Calculations on a selenium atom occupying a sulfur lattice site (6-fold site) in Mg2BaS3 [Immm, #71] (substituted fraction x = 1/27) with GW (G₀W₀@r2SCAN) yield a calculated widest gap near the Fermi level of 3.406 eV and a calculated gap between filled and empty levels of 3.406 eV. With DFT (PBEsol), we obtain for a neutral Pd interstitial in SrPd6In6 [C2/m] (26-atom cell, from the pure elements) a defect formation energy of 0.86 eV. Calculations on a neutral cobalt antisite on the ruthenium site in AlCo2RuC [P4/mmm, #123] (supercell size: 30 atoms) with DFT (PBEsol) yield a density of states within about 0.4 eV of the Fermi level of 0.683 states/eV per atom, a spin polarisation near the Fermi level of -13.00 %, a net spin moment of the cell of 4.025 μB and a largest spin moment on one atom of 0.381 μB. With hybrid DFT (HSE06), we obtain for a neutral S vacancy (site 2 of 5) in Mg2Pb4S5Se [Pmm2] (24-atom cell, from the pure elements) a defect formation energy of 2.54 eV. Calculations on HfPt4S4Se6 [Cm] with EV93 yield a mean electron mass of 0.61 electron masses. Calculations on Mn substituting for Pt in PtAuCuIn [I-4m2] (1 in 8) with DFT (PBEsol) yield a density of states within about 0.4 eV of the Fermi level of 0.338 states/eV per atom, a spin polarisation near the Fermi level of -9.51 %, a net spin moment of the cell of 3.156 μB and a largest spin moment on one atom of 3.453 μB. With BLYP, we obtain for a neutral Zn vacancy in YCuZnAl2 [I4mm] (25-atom cell) (remark: doubtful: the average over energy may be far from the value at the Fermi level itself, and can even change the other way) a density of states within about 0.4 eV of the Fermi level of 0.466 states/eV per atom. Calculations on Zn4Pt2La [P4_2/mnm, #136] with PET-OMat-S (machine-learned potential) yield a volume of 18.1 Å³ per atom. With DFT (PBEsol), we obtain for Fe9Al2Ga [P-3m1] a volume of 11.7 Å³ per atom. With DFT (r2SCAN), we obtain for a (11-20) slab of Ni2Co3Fe [P3m1, #156] (t_film = 3.7 Å) a net moment of 1.76 μB per atom. With MACE-MPA-0 (machine-learned potential), we obtain for a (001) slab of PtY3 [Pnma, #62] (t_film = 16.1 Å) a surface energy of 0.91 J/m². With r2SCAN+D4, we obtain for Zn2Hg2CdTe5 [C2, #5] a mean electron mass of 0.06 electron masses.